Formula, Space group, Case, Functional, Remark, Result, observed
Y3IrAl3Ge2, P-62m, -, r2SCAN meta-GGA, -, bulk modulus 103 GPa, -
Y6VO12, No. 148, -, "r2SCAN, with independent particles", -, film's extinction coefficient k at 193 nm 0.45; film's refractive index n at 193 nm 2.20, -
Ti5Si2C3, R-3m, -, r2SCAN meta-GGA, -, phonon-limited resistivity at 300 K along the best direction 14.18 μΩ cm, -
orthorhombic GeS, -, -, r2SCAN+rVV10, -, lattice thermal conductivity along a at 300 K by the Boltzmann equation in r2SCAN 1.90 W/(m K); lattice thermal conductivity along b at 300 K by the Boltzmann equation in r2SCAN 11.04 W/(m K); lattice thermal conductivity along c at 300 K by the Boltzmann equation in r2SCAN 4.25 W/(m K); free path beyond which half of the heat is carried at 300 K by the Boltzmann equation in r2SCAN 24.4 nm; mean lattice thermal conductivity with one isotope of each element at 300 K by the Boltzmann equation in r2SCAN 6.04 W/(m K); share of the heat-carrying phonons' scattering that is by four-phonon collisions at 300 K by the Boltzmann equation in r2SCAN 8.4 %, "thermal conductivity 2 W/(m K) (single crystal, 298 K, approximate)"
PbSn3Se4, No. 6, -, r2SCAN with spin-orbit coupling, -, spin splitting at the valence edge in r2SCAN 42 meV; spin splitting at the conduction edge in r2SCAN 212 meV; valley splitting of the valence edge in r2SCAN 0.000 meV, -
Au3Hg7, No. 229, -, r2SCAN meta-GGA, -, shear modulus 9 GPa; Young's modulus 25 GPa, -
SrNb2O6, No. 14, -, "G0W0 from r2SCAN, with spin-orbit coupling where it matters, at 300 K", -, density-of-states mass of the electrons by G0W0 2.17 mₑ, -
Dy2Fe15Co2C, No. 12, -, r2SCAN meta-GGA, -, energy of formation -0.02 eV per atom, -
CaPdSn2, No. 63, -, r2SCAN meta-GGA, -, volume 23.2 Å³ per atom, -
Sc2Ti2O7, Fd-3m, -, HSE06 hybrid DFT, -, calculated band gap 4.05 eV, -
CdAl4As4Se, No. 8, -, r2SCAN+rVV10, -, energy of formation -0.62 eV per atom, -
Bi2Sn3Se6, R-3m, -, PBE0, -, band gap by PBE0 0.74 eV, -
BaPdPtSb2, No. 139, -, r2SCAN meta-GGA, -, net moment 0.00 μB per atom, -
Li2ZrCl6, No. 162, -, HSE06 hybrid DFT, -, calculated least direct gap 4.74 eV, -
Mg2MnNb2O8, No. 15, -, "r2SCAN+U, with HSE06's ε∞", -, static permittivity 15.8, -
Gd3Y5O12, P1, -, "r2SCAN, with HSE06's ε∞", -, "highest vibration at Γ, with the longitudinal shift 617 cm⁻¹", -
Y5AuSe4, No. 87, -, r2SCAN+rVV10, -, net moment 0.00 μB per atom, -
SiSe, No. 14, temperature: 300, r2SCAN+rVV10, -, lattice thermal conductivity along c at 300 K by the Boltzmann equation in r2SCAN 9.93 W/(m K), -
Ga4SnSb2Te, No. 121, -, r2SCAN+rVV10, -, lattice thermal conductivity in its best direction at 300 K by the Boltzmann equation in r2SCAN 14.91 W/(m K), -
Mg2GaPN4, No. 7, "temperature: 600, bands: hse06, carriers: electrons, doping: 19", "strained cells' levels (r2SCAN, without spin-orbit coupling)", -, electrons' deformation potential 5.9 eV, -
Gd3AlO, Pm-3m, (110) surface, r2SCAN meta-GGA, -, surface energy 1.19 J/m², -
Sc3MgNi4, No. 166, -, r2SCAN meta-GGA, -, net moment 0.00 μB per atom, -
Li2ZnSnSe4 (101) surface, No. 82, -, r2SCAN+rVV10, may be polar, surface energy 0.56 J/m², -
BaSi6N8, No. 44, -, r2SCAN meta-GGA, -, energy of formation -1.32 eV per atom, -